Calculated properties

crystal & symmetry & system & theory & surface energy per unit area [J m-2] \\
\hline
P4O7Se & P-1 & (-111) surface & r2SCAN+D4 & 0.16 \\
Ag2Ga2TeS3 & C2 & (001) surface & r2SCAN+rVV10 & 0.49 \\
Y$_2$CSe & R$\bar{3}$m & (10$\bar{1}$4) face & DFT (r2SCAN) & 0.79 \\
Na2LiP & P63/mmc & (0001) surface & r2SCAN+rVV10 & 0.37 \\
Hf$_3$SnO$_8$ & P2 & (10$\bar{1}$) face & DFT (r2SCAN) & 2.16 \\
K$_2$S$_3$O$_6$ (potassium trithionate) & Pnma & (012) face & DFT (r2SCAN) & 0.21 \\
TiFePt2 & I4/mmm & (102) surface & DFT (r2SCAN) & 2.37 \\
YNi4As2 & P42/mnm & (201) surface, no spin & DFT (r2SCAN) & 1.48 \\
BiGaO$_4$ & Cmmm & (010) face & DFT (r2SCAN) & 0.69 \\
Ca$_2$Pd$_3$Cu & R$\bar{3}$m & (12$\bar{3}$2) face & DFT (r2SCAN) & 1.22 \\
InO(OH) & Pmn21 & (110) surface & r2SCAN+rVV10 & 1.07 \\
sulvanite Cu3VS4 & P-43m & (100) surface & r2SCAN+rVV10 & 0.71 \\